compound  method  remark  adatom–Si bond length (shortest) at the most stable site [Å]  perpendicular height over the clean surface's highest atom, in the most favorable site [Å]  size of the adatom's Hirshfeld spin moment at its lowest-energy binding site [μ_B]
single Pt adatom on Cl-terminated Si(111) (one Cl per surface Si atom)  r²SCAN+rVV10  the adatom is metastable, as it's lower once it enters or rearranges the surface; it lies within the top layers, so is no ordinary adatom  2.37  -2.18  0.00